Formula, Symmetry, Theory, Remark, Formation energy from the elements [eV/atom]
trigonal TiPtS₂Se₂, P3̄m1, r²SCAN+D3(BJ), -, -0.94
orthorhombic C₁₀H₆As₄O₄, Fmmm, HSE06+D3(BJ), doubtful: it includes the strain energy of another functional's geometry, -0.06